Computed values

Within r²SCAN, K3Br2Cl [I4/mmm] is found to have a D$_{calc}$ of 2.51 g/cm3, a formation energy ΔE$_{cp}$ relative to the most competing phases of 6 meV atom⁻¹ and a cohesive energy per atom of 3.15 eV per atom.

C2 La3 N2 [I4/mmm, no. 139] was studied in r2SCAN+rVV10, where its D$_{calc}$ equals 6.05 g/cm3, its formation energy ΔE$_{cp}$ relative to the most competing phases equals 162 meV atom⁻¹, its cohesive energy per atom equals 6.27 eV per atom and its electronic density of states at the Fermi level N(E$_{F}$) equals 0.37 per eV per atom.

Cs4 S7 [P1, no. 1] was studied in r2SCAN+rVV10, where its D$_{calc}$ equals 3.38 g/cm3, its formation energy ΔE$_{cp}$ relative to the most competing phases equals 22 meV atom⁻¹ and its cohesive energy per atom equals 3.16 eV per atom.

Cl4 Dy1 Na1 [P2/c, no. 13] was studied in r2SCAN+rVV10, where its D$_{calc}$ equals 3.41 g/cm3 and its formation energy ΔE$_{cp}$ relative to the most competing phases equals 14 meV atom⁻¹.

Within GGA-PBE, SrCu2Ga [R-3m] is found to have a D$_{calc}$ of 5.53 g/cm3, a formation energy ΔE$_{cp}$ relative to the most competing phases of -22 meV atom⁻¹, a cohesive energy per atom of 3.08 eV per atom and an electronic density of states at the Fermi level N(E$_{F}$) of 0.50 per eV per atom.

N6 Sc2 W3 [P6$_{3}$/mcm, no. 193] was studied in r²SCAN, where its D$_{calc}$ equals 10.15 g/cm3 and its cohesive energy per atom equals 6.83 eV per atom.

wurtzite BP was studied in r2SCAN+rVV10, where its D$_{calc}$ equals 2.98 g/cm3, its formation energy ΔE$_{cp}$ relative to the most competing phases equals 14 meV atom⁻¹ and its cohesive energy per atom equals 5.41 eV per atom. Measurements on BP (F-43m) find a cohesive energy of 984 kJ/mol (heats of formation). Measurements on BP (cubic, F-43m) find a density of 2.97 g/cm³ (theoretical density).

Within r²SCAN, Ac1 Ga1 Ge1 [I4$_{1}$md, no. 109] is found to have a D$_{calc}$ of 7.96 g/cm3, a formation energy ΔE$_{cp}$ relative to the most competing phases of -20 meV atom⁻¹, a cohesive energy per atom of 4.20 eV per atom and an electronic density of states at the Fermi level N(E$_{F}$) of 0.28 per eV per atom.